DFT results

Ni2In-type NiMnSi, P = 1.5 GPa
functional: DFT-LDA
total magnetic moment per atom: 0.61 μB per atom
experimental value: NiMnSi (Pnma) at ambient pressure: saturation moment per atom 0.773 μB (300 K, at 20 kOe)